DFT results

crystal  space group  system  method  remark  result
TaPt  P4/nmm  -  HSE  doubtful: it includes the strain energy of another functional's geometry  energy difference ΔE with respect to the P4/mmm phase -22.91 meV/atom
La2PtPdP2  P-6m2  -2% biaxial strain in the (0001) plane  HSE  doubtful  energy relative to the unstrained structure 12.24 meV/atom
TaRhNiMn  I-4m2, tetragonal  -  HSE  doubtful: it relaxed to a cell whose proportions differ from the given one's by over 8%  heat of formation -0.39 eV per atom
Ta2NbC2N  Cm, monoclinic  -  SevenNet-l3i5 (machine-learned potential)  -  G_VRH 148.9 GPa; VRH-averaged elastic modulus E 382.6 GPa; max. Γ phonon freq. (computed cell) 652.6 cm^-1; enthalpy of mixing ΔH_mix from the Amm2 end members Ta2NbN3 and Ta2NbC3 9.432 meV/atom; Hill-averaged Poisson ratio 0.285; polycrystalline longitudinal sound velocity 6.471 km s⁻¹
Ba2Ag5LaSe5S  Cm, monoclinic  -  r²SCAN  -  me* 0.63 m_e
In2Ga3PAs4  R3m, rhombohedral  -  HSE  -  calculated band gap Eg 0.77 eV
Cu3TaSeS2Te  Cm, monoclinic  -  TM  doubtful  me* 1.10 m_e
HfZrTi2Ni4Ge4  Pm, monoclinic  -  GGA-PBEsol  -  heat of formation -0.77 eV per atom
V2RhC  R3m  -  HSE  -  calculated band gap Eg 0.00 eV
TaW5Rh2  P-4m2, tetragonal  -  GGA-PBEsol  -  bulk modulus 299 GPa
CdAl4As4Se  R3m, rhombohedral  -  GGA-PBEsol  -  εs 11.6
YHf2N3  P-3m1  +1% uniaxial strain along [0001]  r²SCAN+D3(BJ)-ATM  -  average volume per atom 12.4 Å^3/atom